First-principles data

Crystal & Functional & Remark & Result \\
\hline
Immm Nb3B4(001) on Cmcm SnSe(010), fit 2 & r2SCAN+rVV10 with HSE06 band edges & this method failed a lab check: a barrier's change between two metals on one substrate & n-type Schottky barrier height -0.0672 eV; p-type Schottky barrier height 0.557 eV \\
Rh(001) deposited on BaO-ended cubic perovskite-structured BaSnO$_3$(001) & r2SCAN+rVV10 with HSE06 band edges & - & n-type Schottky barrier height -0.148 eV \\
cubic TiN(100)/brownmillerite Ba$_2$In$_2$O$_5$(100) interface & r2SCAN+rVV10 with HSE06 band edges & this method failed a lab check: a barrier's change between two metals on one substrate & n-type Schottky barrier height 1.67 eV; p-type Schottky barrier height 0.506 eV \\
monoclinic CuAl(001)/tetragonal BaSrTi$_2$O$_6$(110) [perovskite (100)] interface & r2SCAN+rVV10 with HSE06 band edges & this method failed a lab check: a barrier's change between two metals on one substrate & n-type Schottky barrier height 0.145 eV; p-type Schottky barrier height 3.16 eV \\